DFT results

Compound, Space group, Case, Theory, Result
PbSi7C2Ge6, Imm2, -0.8% uniaxial strain along [001], r2SCAN, lowest optical-branch frequency at the BZ center (negative for an imaginary mode) 32.14 cm^-1
ordered Mg0.2Cd0.2Hg0.6S, R3m, -, PBEsol, lowest optical-branch frequency at the BZ center (negative for an imaginary mode) 19.90 cm^-1
Ta3N5, Cmcm, +0.75% biaxial strain in the (010) plane, r2SCAN, "lowest optical-branch frequency at the BZ center (negative for an imaginary mode) 86.22 cm^-1; lattice thermal conductivity (κ_xx + κ_yy + κ_zz)/3 at room temperature 12.21 W/m·K; κ_l,avg (300 K, no isotope scattering) 12.21 W/m·K"
molybdenum diphosphide, Cmc21, "uniaxially strained by -1.5% along [100], zero transverse strain", PBEsol, lowest optical-branch frequency at the BZ center (negative for an imaginary mode) 218.3 cm^-1
rock-salt CaO, Fm-3m, +2% biaxial strain in the (110) plane, PBEsol0, lowest optical-branch frequency at the BZ center (negative for an imaginary mode) 245.2 cm^-1
ordered Mg0.8Zn0.2O, I4/m, +0.5% (100) biaxial strain, PBEsol, "lowest optical-branch frequency at the BZ center (negative for an imaginary mode) 189.6 cm^-1; lattice thermal conductivity (κ_xx + κ_yy + κ_zz)/3 at room temperature 16.46 W/m·K; lattice contribution to the thermal conductivity normal to the c axis at room temperature 16.33 W/m·K; κ_L,c(300 K) 16.72 W/m·K; κ_l,avg (300 K, no isotope scattering) 16.93 W/m·K"
CsRb2MnO4, I-4, -, HISS, lowest optical-branch frequency at the BZ center (negative for an imaginary mode) 12.45 cm^-1
ordered Na0.5Li0.5ScTe2, I-4, -, PBEsol, lowest optical-branch frequency at the BZ center (negative for an imaginary mode) 33.76 cm^-1; mean electronic dielectric constant ε_∞ 5.666; n_∞ (orientational average) 2.380; birefringence Δn (n_e − n_o) 0.027
ordered PbZr0.5Ti0.5O3, Cm, -3% (010) biaxial strain, PBEsol, lowest optical-branch frequency at the BZ center (negative for an imaginary mode) 24.81 cm^-1
Mg2AgAlSe4, I-42m, +2.4% (001) biaxial strain, PBEsol, lowest optical-branch frequency at the BZ center (negative for an imaginary mode) 43.47 cm^-1; mean electronic dielectric constant ε_∞ 5.876; n_∞ (orientational average) 2.424; birefringence Δn (n_e − n_o) -0.090
ordered Mg0.25Hg0.75S, P-43m, -, PET-MAD-S 1.6 (machine-learned potential), lowest optical-branch frequency at the BZ center (negative for an imaginary mode) 16.31 cm^-1
Sb4Se3, R-3m, -, LDA, lowest optical-branch frequency at the BZ center (negative for an imaginary mode) 38.66 cm^-1